Simulation summary

Crystal & Symmetry & System & Method & Remark & Result \\
\hline
GaAs & F-43m, no. 216 & Ga-site C impurity at the Lomer edge dislocation with As core, Burgers vector 1/2⟨110⟩, line along ⟨110⟩, glide plane (001), core structure: 5/7 ring, one defect per 16.0 Å of line & HSE06 on r2SCAN geometries & the same calculation in r2SCAN missed its lab check in Si; includes the potential of a charged line, which depends on the cell; the crystal between the cell's cores is strongly sheared & binding energy to the dislocation (positive if they attract, Fermi level 0.28 eV above the valence band) 1.21 eV; binding energy to the dislocation (positive if they attract, Fermi level 0.69 eV above the valence band) 1.21 eV \\
Si & Fd-3m & N on Si's site at the perfect screw dislocation, Burgers vector 1/2⟨110⟩, line along ⟨110⟩, core structure: glide set, reconstructed with a double period, one defect per 15.4 Å of line & r2SCAN meta-GGA & this method missed its lab check; the clean core has a lower form, which was corrected for & binding energy to the dislocation (positive if they attract, charge 0) 1.54 eV; binding energy to the dislocation (positive if they attract, charge +1) 1.44 eV \\
SiC & P6_3mc, no. 186 & Si-site Ta at the Si-core 90° partial (Shockley type, basal plane), 4H polytype, Burgers vector 1/3⟨1-100⟩, line along ⟨11-20⟩, glide plane (0001), core structure: glide set, with the single-period reconstruction, one defect per 12.3 Å of line & r2SCAN meta-GGA & this method missed its lab check in Si & binding energy to the dislocation (positive if they attract, Fermi level 0.51 eV above the valence band) 0.83 eV; binding energy to the dislocation (positive if they attract, Fermi level 2.07 eV above the valence band) 1.56 eV \\
AlAs & F-43m, no. 216 & sulfur on the arsenic sublattice at the Al-core 90° Shockley partial dislocation, Burgers vector 1/6⟨112⟩, line along ⟨110⟩, glide plane (111), core structure: glide set, with the double-period reconstruction, one defect per 16.1 Å of line & HSE06 on r2SCAN geometries & the same calculation in r2SCAN missed its lab check in Si; includes the potential of a charged line, which depends on the cell & binding energy to the dislocation (positive if they attract, charge +1) 0.69 eV \\
GaN & P63mc & Cd on Ga's site at the threading screw (c-type) dislocation, Burgers vector [0001], line along [0001], lowest core structure found, one defect per 10.4 Å of line & HSE06 on r2SCAN geometries & the same calculation in r2SCAN missed its lab check in Si & binding energy to the dislocation (positive if they attract, Fermi level at mid-gap, charge 0 at the core and -1 in the bulk) 1.36 eV; binding energy to the dislocation (positive if they attract, charge +1) 4.16 eV; binding energy to the dislocation (positive if they attract, charge 0) 2.56 eV; binding energy to the dislocation (positive if they attract, charge -1) 1.30 eV \\